amorphous In-Ga-Zn oxide (In:Ga:Zn = 2:3:1), O atom (bonded to 2 Ga and 2 Zn; to 2 Ga and 1 Zn without the defect; 2.26 Å from the defect) at an O vacancy with one H 3.0 Å away (charge -1; as H on metal; the missing O was bonded to 2 Ga and 1 Zn; the metals nearest to the vacant site are Zn at 1.8 Å, In at 2.0 Å, In at 2.5 Å, Ga at 3.3 Å and Ga at 3.5 Å); r²SCAN (remark: not checked against measurements; a learned potential made the glass; metals trap two of the electrons, and in HSE06 such forms are almost never as stable as charge +1; includes a lasting rearrangement of the glass; without the cell's charged background, about 0.2 eV higher per unit of positive charge; with the core hole its sign may differ); initial-state O 1s binding-energy shift (relative to its element's mean in the defect-free film): 0.59 eV; initial-state O 1s binding-energy shift (relative to the same atom without the defect): 0.40 eV